Formula & Symmetry & Method & Shortest Sn–neighbor distance in the first coordination shell [angstrom] & Largest Sn–ligand distance in the first coordination shell [angstrom] \\
\hline
monoclinic ordered Sn$_{0.5}$Si$_{0.5}$O$_2$ & C2, No. 5 & DFT (PBEsol) & 1.917 & 1.945 \\
SnSi4 & Cm & DFT (PBE) & 2.564 & 2.618 \\
monoclinic Au$_3$In$_2$Sn$_3$ & Pm, No. 6 & DFT (PBE) & 2.790 & 3.303 \\
monoclinic Sn$_2$Ge$_3$S$_2$Te$_3$ & Cm, No. 8 & r2SCAN meta-GGA & 2.710 & 3.343 \\
Sn3S5Se & Cm & PBE+D3(BJ) & 2.564 & 2.701 \\
Au10SnBi & C2 & DFT (PBE) & 2.938 & 3.030 \\
Si6CSn5 & Cm & DFT (PBE) & 2.337 & 3.292 \\
monoclinic Sn$_3$GeSi$_2$N$_8$ & Pm, No. 6 & DFT (PBEsol) & 1.989 & 2.106 \\